Simulation summary

AlB2-type YSi2 (10-11) surface, 15.7 Å slab
functional: DFT (LDA)
calculated E_gap: 0.00 eV
expt.: bulk YSi2 (phase not stated): band gap = 0 eV (metallic, no gap)

tetragonal HfFr4Te4 in I-42m
functional: hybrid DFT (HSE06)
calculated E_gap: 2.91 eV

Zn4O3S in I-42m
functional: hybrid DFT (HSE06)
calculated E_gap: 2.33 eV

Cr3Fe2Ir4 in Immm
functional: vdW-DF
remark: not the ground state; doubtful
calculated E_gap: 0.00 eV

monoclinic PtTe5 (100) surface in P2/m, 10.2 Å slab
functional: hybrid DFT (HSE06)
calculated E_gap: 0.00 eV

cubic LaN2 in Fm-3m
functional: MS-B86bl
calculated E_gap: 0.00 eV

tetragonal Sn2Ca4N (001) surface in I41/amd, 7.2 Å slab
functional: DFT (PBEsol)
calculated E_gap: 0.00 eV

HfNiSi3 in Cmmm, (100) surface, 3.9 Å film
functional: hybrid DFT (HSE06)
calculated E_gap: 0.00 eV

tetragonal InNbZr2 in P4/mmm
functional: rMS-RPBEl
calculated E_gap: 0.00 eV

monoclinic Sc3TeSe (010) surface in P21/m, 7.8 Å slab
functional: TASK
calculated E_gap: 0.00 eV

CdCl2-type CdBr2 in R-3m
functional: GLLB-SC
calculated E_gap: 4.75 eV
expt.: band gap = 4.5 eV

tetragonal ZnPdNbTi (110) surface in P4mm, 7.9 Å slab
functional: HISS+SOC
calculated E_gap: 0.00 eV